1. orthorhombic TiWCu$_2$ (space group Pmm2): AM05+SOC density of states within about 0.2 eV of the Fermi level 0.800 states/eV per atom, mean Fermi velocity 3.624 10⁵ m/s
2. trigonal Ag$_2$InSn (space group P3m1), -0.8% (0001) biaxial strain: r²SCAN (remark: doubtful) density of states within about 0.2 eV of the Fermi level 0.347 states/eV per atom